First-principles data

transition-state theory on PBEsol with r2SCAN+rVV10's prefactor gives one adsorbed Co atom on an Ta(100) substrate (remark: the same calculation in r2SCAN+rVV10 missed its lab check on barriers) a site-to-site jump frequency per path along the easiest direction at 25 °C of 2.9e-10 s⁻¹, a site-to-site jump frequency per path along the easiest direction at 100 °C of 7.7e-06 s⁻¹, a site-to-site jump frequency per path along the easiest direction at 250 °C of 0.84 s⁻¹ and a site-to-site jump frequency per path along the easiest direction at 400 °C of 520 s⁻¹.
transition-state theory on RPBE with r2SCAN+rVV10's prefactor predicts that an adsorbed Ni monomer on compressively strained Au(111) (1.5%, biaxial) (remark: not checked against measurements; only a scale, as the barrier is under 3 kT) has a site-to-site jump frequency per path along the easiest direction at 250 °C of 3.7e+11 s⁻¹ and a site-to-site jump frequency per path along the easiest direction at 400 °C of 6e+11 s⁻¹.
transition-state theory on r2SCAN+rVV10 gives one adsorbed Pt atom on an Cu(110) substrate (remark: this method missed its lab check on barriers) a site-to-site jump frequency per path along the easiest direction at 25 °C of 4900 s⁻¹, a site-to-site jump frequency per path along the easiest direction at 100 °C of 260000 s⁻¹, a site-to-site jump frequency per path along the easiest direction at 250 °C of 2.4e+07 s⁻¹ and a site-to-site jump frequency per path along the easiest direction at 400 °C of 2.9e+08 s⁻¹.
transition-state theory on r2SCAN+rVV10 with RPBE's prefactor gives a single Au atom adsorbed on the Ni(111) surface at a biaxial tensile strain of 1.5% (remark: not checked against measurements; only a scale, as the barrier is under 3 kT) a site-to-site jump frequency per path along the easiest direction at 250 °C of 8.7e+10 s⁻¹ and a site-to-site jump frequency per path along the easiest direction at 400 °C of 1.5e+11 s⁻¹.
transition-state theory on r2SCAN+rVV10 with rev-vdW-DF2's prefactor gives a single Ga adatom on θ-TaN(0001) carrying a complete NH layer on the next N sites (remark: this method missed its lab check on barriers; the slab's magnetism may be an artefact; an idealized termination) a site-to-site jump frequency per path along the easiest direction at 25 °C of 1.1e+09 s⁻¹, a site-to-site jump frequency per path along the easiest direction at 100 °C of 5.1e+09 s⁻¹, a site-to-site jump frequency per path along the easiest direction at 250 °C of 3.1e+10 s⁻¹ and a site-to-site jump frequency per path along the easiest direction at 400 °C of 8.3e+10 s⁻¹.